Computed values

bare Co(0001), ordered monolayer of the amine C12H27N (R-NH2 → RNH2*, R = dodecyl), 5.44 molecules per nm², 2 per cell by rev-vdW-DF2 (remark: not checked against measurements; uncertain by about 0.2 μB) => adsorption-induced change in the spin magnetic moment of the ferromagnetic slab -0.2 μB per molecule
bare Ni(111), ordered monolayer of the thiol C2H6S (R-SH → RS* + ½ H2, R = ethyl), 5.5 molecules per nm², 2 per cell by rev-vdW-DF2 (remark: not checked against measurements; uncertain by about 0.2 μB) => adsorption-induced change in the spin magnetic moment of the ferromagnetic slab -0.3 μB per molecule